[DFT-HSE06] Mg substituting for Ga near the a-HfO2/a-InGa3Zn2O8 interface, within non-crystalline InGa3Zn2O8, 2.9 Å from interface no. 1 (remark: one site in one model; involves a charge at which the stack's own anions bond to each other; this method missed its lab check): transition level above valence band of amorphous InGa3Zn2O8 (+1/0) = 1.44 eV
[TASK] N substituting for O near the a-Al2O3/a-InGa3Zn2O8 interface, a-InGa3Zn2O8 side, 6.3 Å from interface 1, local coordination 1 Ga + 2 In + 1 Zn (remark: one site in one model; a metastable level in HSE06; includes a wider rearrangement of the stack; a lower state of another sort isn't counted; not converged with the cell's size; an unsure charge correction; the same calculation in HSE06 missed its lab check): transition level above valence band of amorphous InGa3Zn2O8 (+5/+4) = 1.12 eV, transition level above valence band of amorphous InGa3Zn2O8 (+4/+3) = 1.58 eV